Simulation summary

| compound | space group | system | method | remark | result |
|---|---|---|---|---|---|
| adsorbate-free TiN(100) | - | reaction AlCl3 → AlCl2* + Cl* (dissociative adsorption), surface cell area 1.16 nm² | RPBE//r2SCAN+rVV10 | not checked against measurements | ΔE_rxn from the separated reactants to the product -0.62 eV |
| dissociative ionization of gas-phase TaCl5(PH3) by electron impact to give TaCl4(PH3)⁺ + Cl + 2e⁻ | - | - | CCSD(T)//ωB97X-D3(BJ) | not checked against measurements | 0 K thermochemical threshold energy 10.46 eV |
| intermetallic CuBe | Pm-3m | (112)[-1-11] shear loading, all other σij = 0 | r2SCAN | the structure may change to another form before the highest stress | strain along the plane normal under 24.5% shear 6.0 %; strain along the plane normal under 26.2% shear 6.3 %; strain along the plane normal under 28% shear 6.5 %; strain along the plane normal under 28.6% shear 6.5 %; strain along the plane normal under 29.2% shear 6.6 %; strain along the plane normal under 30.3% shear 6.7 % |
| SiO2(101) (α-cristobalite, 4.9 single silanols/nm²) | - | band of the Si-O stretch of OH bonded to Hf and Si (one mode per cell) at the reacting site after the step O-HfCl3* + H2Se → O-HfCl2(SeH)* + HCl (earlier: HfCl4 binds at O-H and loses Cl as HCl), 1.6 nm² supercell | PBEsol | not checked against measurements; the product may have lower forms | IR intensity per cell from the dynamic dipole normal to the surface 48 km/mol |
| reaction [TiO(H2PO4)2(H2O)3](aq) ⇌ [Ti(H2PO4)2(OH)3(H2O)]⁻(aq) + H⁺(aq) | - | ligand, in any protonation state: phosphate | ωB97M-V/SMD//B3LYP-D4 with 12 explicit outer waters | this method missed its lab check; the method's mean absolute error on like measurements is 1.6 log units | dissociation constant (pKa, 25 °C) 2.8; standard-state reaction Gibbs free energy (25 °C) 16.1 kJ/mol |
| reaction Cu(P(CH3)3)(Cp)* → Cu(P(CH3)3)* + (Cp)* on Al-terminated θ-CuAl2(001) precovered with 2.7 CH3CH(CH2)CH3 per nm² | - | 1.83 nm² surface supercell | rev-vdW-DF2 | this method missed its lab check on clean surfaces' barriers; the saddle has no imaginary mode on a rigid slab; the surface itself rearranges; the layer rearranges into a higher form than its reference, and a lower one may exist; the search may have missed a lower arrangement of the layer | Ea,app (from the gas-phase reactant) -1.67 eV; TS energy shift, covered minus clean surface, gas-referenced 0.06 eV |
| gallium mononitride | - | Li atom occupying a Ga lattice site paired with a Sn atom occupying a Ga lattice site, charge -1, Cs symmetry, local vibrational mode: the 7th highest of 9, in a phonon gap | r2SCAN | its lab check passed, but had no case like this | change in harmonic vibrational wavenumber on substituting ⁶Li for ⁷Li in the defect 8.3 cm-1 |
| bare Ta(110) | - | C atom (in C14H17Ru; bonded to 3 C and Ru; one of 2 alike) of reacted Ru(EtCp)2 (split into C14H17Ru (on Ta) and H (on Ta)), coverage 0.81 per nm² | PBEsol ΔSCF on r2SCAN+rVV10 geometries | not checked against measurements; other products may be lower | core-level C 1s binding-energy shift (relative to C bonded to 3 C and Ru in gaseous Ru(EtCp)2, after adding the adsorbate-free surface's work function) -0.57 eV |
| O vacancy with added F near the amorphous La2O3/amorphous SiO2 interface | - | d_int = 3.1 Å (in a-La2O3, from interface #1) | HSE06 | one site in one model; a lower structure may be missing; not checked against measurements | energy to release F to an interstitial site 5.2 Å into amorphous La2O3, Fermi level at the VBM of amorphous La2O3 0.56 eV; binding energy (positive if bound) relative to interstitial F 5.2 Å into the amorphous La2O3, Fermi level at mid-gap of amorphous La2O3 0.56 eV |
| gallium monophosphide | - | Ir atom occupying a Ga lattice site | G0W0 from r2SCAN + r2SCAN relaxation energies | spin-orbit coupling matters here, and is left out; less sure for a partly filled d or f shell; not converged with the cell's size; not checked against measurements | (0/+) CTL above the VBM 0.77 eV; (-/0) CTL above the VBM 1.42 eV |
| 4H-carborundum | P63mc | Re atom occupying a Si lattice site, 4H polytype, charge +2, spin 1/2, on the quasi-cubic site of Si, about C1 symmetry, nucleus: Si with 4 C at 1.86 to 1.93 Å, 3.11 Å from the atom with the most spin | HSE06 | - | Voronoi spin population of the atom 0.014 electrons; s-orbital spin population in the atom's PAW sphere 0.004 electrons; p-orbital spin population in the atom's PAW sphere 0.008 electrons; d-orbital spin population in the atom's PAW sphere 0.001 electrons |
| beta-Ga2O3 (010) (clean surface) | - | surface Ga atom (bonded to 5 O; 1.7 Å below the adsorbate-free surface's top heavy atom) beside reacted AlMe2Cl (split into CH3AlCl (on Ga and O) and CH3 (on Ga)), adsorbed at a surface density of 0.73 × 10¹⁴ per cm² | PBEsol ΔSCF on r2SCAN+rVV10 geometries | its lab check passed, but had no case like this; the surface is metastable, as it has a lower form; other products may be lower | Ga 2p3/2 core-level shift with respect to the substrate line 0.44 eV |
| amorphous 1:3:2 indium-gallium-zinc oxide | - | Ga atom (neighbours O at 1.82, 1.85 and 1.85 Å; H at 1.67 Å; nearest metal Ga at 2.98 Å; 1.67 Å from the defect) at an O vacancy holding one H (charge +1; as H on metal; the missing O was bonded to 3 Ga; nearest metals Ga at 1.8 Å, Ga at 1.8 Å, Ga at 3.3 Å, Ga at 3.4 Å and Ga at 3.4 Å) | r2SCAN | such values missed their lab check; a learned potential made the glass | quadrupole interaction constant C_Q of the ⁷¹Ga nucleus -13.6 MHz; quadrupole asymmetry parameter η 0.60 |
| HfO2 | Pca21 | C on O's site next to F on O's site, charge 0, spin 1/2, on the O site with 3 Hf at a mean 2.10 Å and the O site with 4 Hf at a mean 2.18 Å, about C1 symmetry, nucleus: Hf with 6 O at 2.07 to 2.30 Å and 1 C at 2.23 Å, 2.23 Å from the atom with the most spin | HSE06 | this charge is never the stable one; the electron may be partly the host's own | Voronoi spin population of the atom 0.047 electrons; s-orbital spin population in the atom's PAW sphere 0.002 electrons; p-orbital spin population in the atom's PAW sphere 0.007 electrons; d-orbital spin population in the atom's PAW sphere 0.033 electrons |
| nickel disilicide | Fm-3m | vacancy-mediated In diffusion, on the Si sublattice, in a pair with one Si vacancy | optB86b-vdW on r2SCAN geometries | not checked against measurements | binding energy of the solute–vacancy pair (positive values mean binding) 0.15 eV |
| amorphous In-Ga-Zn oxide (In:Ga:Zn = 2:1:3) | - | Zn atom (bonded to 4 O at 1.94 to 2.02 Å), defect-free, quenched sample 7 | LAK on r2SCAN geometries | such values missed their lab check; a learned potential made the glass | C_Q(⁶⁷Zn) -16.4 MHz |